DFT results

Calculations on the CaMg3SiN4(110) surface (I41/a) (Ca-terminated, with Ca and N beneath, from the bulk band edges) with r2SCAN meta-GGA yield an ionization potential (IP) of 3.56 eV.

With r2SCAN with HSE06 band edges, we obtain for Te on Zn's site in Zn5TeSe4 (I-4m2) (site 4e at 0 0 0.19) (remark: further charges may be stable) an unpaired-spin count for q = +2 of 0.00, an unpaired-spin count for q = +1 of 1, an unpaired-spin count for q = 0 of 0.00 and an unpaired-spin count for q = -2 of 0.00.

With r2SCAN+U, we obtain for a statistically disordered mixed crystal of Ni0.667Ca0.333Nb2O6 (Pbcn) a formation energy per atom of -2.83 eV per atom.

With r2SCAN meta-GGA, we obtain for the YAg(100) surface (Pm-3m) (terminated by a half layer of Ag, with Y beneath) a surface energy of 1.27 J m-2.

With HSE06 hybrid DFT, we obtain for the Sr3MgGe2(121) surface (Ibam) (Sr-terminated, with Sr beneath, from the bulk band edges) an EA of 1.46 eV.

With r2SCAN+rVV10 with HSE06 band edges, we obtain for I substituting for Te in Al2Te5 (C2/m) (Wyckoff 4i, at 0.41 0 0.12 in direct coordinates) (remark: further charges may be stable) a trap level Et − Ev (+/-) of 1.11 eV and a trap depth Ec − Et (+/-) of 0.31 eV.

With r2SCAN meta-GGA, we obtain for the (11-21) surface of Zr3CoNiPdAl3 (P-6) (ending in CoPd over Zr) a work function Φ of 4.04 eV.

With r2SCAN meta-GGA, we obtain for the ErCu4Al8(101) surface (I4/mmm) (Al-terminated, with ErCu2Al2 beneath) a work function Φ of 4.12 eV.